Simulation summary

[DFT-PBEsol] strontium hafnate (SrHfO3) in R-3, under biaxial strain of +2% in the (0001) plane: wavenumber of the lowest-lying optical phonon at the Brillouin zone centre (negative if imaginary) = 112.0 cm⁻¹, average ε∞ = 3.957, orientationally averaged refractive index in the long-wavelength limit = 1.989, ne − no = -0.120
[MACE-MPA-0 (machine-learned potential)] SrZrSb in I4/mmm: polycrystalline shear modulus in the Voigt-Reuss-Hill approximation = 25.46 GPa, Young's modulus (Voigt–Reuss–Hill average) = 64.19 GPa, second-order elastic constant C11 = 79.89 GPa, second-order elastic constant C12 = 48.65 GPa, second-order elastic constant C13 = 29.04 GPa, second-order elastic constant C33 = 50.40 GPa
[optB88-vdW] CGaOSc in R-3m: theoretical minimum direct band gap = 1.284 eV
[DFT-HSE06] CoPdCu in Imm2 (remark: doubtful: it relaxed to a cell whose proportions differ from the given one's by over 8%): density of states within about 0.2 eV of the Fermi energy = 0.349 states/eV per atom, spin polarization ratio near the Fermi energy = -38.48 %, maximum atom-resolved spin moment = 2.447 μ_B
[MN15] ordered Ga0.5Al0.5P0.5Sb0.5 in P-4m2, P = 4.5 GPa: theoretical minimum direct band gap = 2.251 eV
[r²SCAN0] CaAl2Si2-type BaMg2As2 in P-3m1 (remark: doubtful: it includes the strain energy of another functional's geometry): energy per atom referenced to the I4/mmm structure = -34.33 meV atom⁻¹
[HISS+SOC] Li3Na3Po2Te in Imm2, +2.25% [001] uniaxial strain, lateral dimensions fixed: theoretical minimum direct band gap = 2.041 eV
[revTPSS] Mn3Mo in Immm (remark: doubtful): net magnetic moment μ = 1.90 μB per atom
[PBEsol+DMFT] CrPt4V in Pmmm, +3% uniaxial deformation along [010]: long-time d-shell moment in the paramagnet (maximum over sites) = 2.821 μ_B, largest instantaneous d-shell moment m_inst = 3.293 μ_B
[DFT-r2SCAN] C2Nb2Zr in Immm: average volume per atom = 14.2 A^3/atom
[DFT-HSE06] In2NV6 in Fm-3m: wavenumber of the lowest-lying optical phonon at the Brillouin zone centre (negative if imaginary) = 120.1 cm⁻¹
[DFT (LDA)] F3O4PPb3 in P1: theoretical minimum direct band gap = 3.773 eV